Computed values

## reconstructed amorphous Si3N4 with NH2 and NH, plus 3.4 HCl per nm², recoil ejection of SiCl(NH2) from the surface, kick along the outward normal to the group SiCl(NH2) as a whole, which has 2 Si-N bonds to the surface and whose Si lies 1.89 Å below the highest atom, 1.16 nm² cell at 0 K, one trajectory after a recoil of 17.62 eV
r2SCAN molecular dynamics results
remark: a learned potential made the glass
normal kinetic energy of SiCl(NH2) at 8.23 fs: 15.16 eV
normal kinetic energy of SiCl(NH2) at 16.82 fs: 11.29 eV
normal kinetic energy of SiCl(NH2) at 27.31 fs: 7.44 eV
normal kinetic energy of SiCl(NH2) at 40.81 fs: 4.80 eV
normal kinetic energy of SiCl(NH2) at 56.99 fs: 3.61 eV
normal kinetic energy of SiCl(NH2) at 74.47 fs: 3.35 eV